An O atom (bonded to 4 Zn; 3.02 Å from the defect) at an O vacancy holding two H (charge +2; as one H on metal and a hydroxyl; the missing O was bonded to 1 In and 3 Zn; nearest metals In at 1.9 Å, Zn at 2.2 Å, Zn at 2.2 Å, Zn at 2.3 Å and In at 3.3 Å) in amorphous In-Zn oxide (In:Zn = 1:3) was studied in LAK on r2SCAN geometries (remark: such values missed their lab check; a learned potential made the glass), where its NQCC C_Q for ¹⁷O equals 2.03 MHz.
Within DFT-r2SCAN, a free-standing 0.76 nm diameter [100] nanowire of AlCu3 (space group Pmmn) (with a < b, 16 atoms per repeat unit (Al4Cu12), T = 300 K, current along the wire axis, by projection onto atomic spheres) is found to have a ballistic conductance fraction at undercoordinated sites of 89.0 %.